First-principles data

Be2SnSiP4 (I-4) by DFT-PBEsol (remark: doubtful) → static dielectric constant ε0 12.3
TaAgCu2 (Fm-3m) by PET-MAD-S 1.6 (machine-learned potential) → elastic tensor component C44 105.2 GPa, Poisson's ratio (Hill) 0.322
Ca4AsP11 (P1) by r2SCAN+D4+SOC → hole effective mass (harmonic mean over directions) 0.611 mₑ
Zr2TiHfN4 (I4/mmm) by hybrid DFT (HSE06) → density of states N(E) averaged over approximately EF ± 0.2 eV 0.293 states/eV per atom
K (Im-3m), biaxial ε∥ = +1%, (001) plane by DFT-PBEsol → room-temperature resistivity 6.2 micro-ohm cm; vs lab value: unstrained K (Im-3m): resistivity = 6.1 μΩ cm (273 K, bulk metal)
ZrTi2GeO8 (Pmmm) by SevenNet-0 (machine-learned potential) → volume 11.2 A^3/atom
Cs2KZrOH5 (I4mm) by DFT (r2SCAN) → me* 0.87 mₑ
TiZrBi (I4/mmm) by r2SCAN+SOC → density of states N(E) averaged over approximately EF ± 0.4 eV 1.028 states/eV per atom